Computed values

Task: estimate the WC result for AuAgCl6 in No. 149 (under +3.38% shear between [0001] and [1-100]) (remark: doubtful: the gap is so narrow that the bands may be crossed or inverted).
Answer: calculated band-gap energy 0.14 eV

Q: What does DFT (r2SCAN) give for Sn2Si3 in No. 44 (at 4.5 gigapascals)?
A: The calculated band-gap energy is 0.00 eV.

Q: What does hybrid DFT (HSE06) give for InBN2 in No. 115 (-0.75% (110) biaxial strain)?
A: The calculated band-gap energy is 2.03 eV.

Q: What does HISS give for WMoSi2C4 in P3m1?
A: The calculated band-gap energy is 0.00 eV.